non-crystalline InGaZnO₄ formed by cooling at 270 kelvin per picosecond, O atom (bonded to 2 Ga and 1 Zn; 3.56 Å from the defect) at interstitial H (charge -1; as a hydroxyl; nearest metals Ga at 2.4 Å, In at 2.5 Å, Zn at 2.5 Å, In at 2.8 Å and In at 2.8 Å) / DFT (r2SCAN) (remark: not checked against measurements; a learned potential made the glass; metals trap two of the electrons, and in HSE06 such forms are almost never as stable as charge +1; includes a lasting rearrangement of the glass; without the cell's charged background, about 0.2 eV higher per unit of positive charge; with the core hole its sign may differ) / ΔEB(O 1s, initial state) with respect to the pristine-film O average: 0.10 eV / O 1s binding energy shift in the initial-state approximation, relative to the same atom without the defect: -0.16 eV